1. Li2SrHfF8 (I-4, #82): r2SCAN shifted to the HSE06 gap refractive index at 589 nm (E ⊥ c) 1.48, n (E ∥ c, λ = 589 nm) 1.49
2. PaPdGeH (P3m1, #156): DFT (r2SCAN) minimum Pd–H interatomic distance 1.77 angstrom, minimum Pa–H interatomic distance 2.45 angstrom, minimum Pd–Ge interatomic distance 2.49 angstrom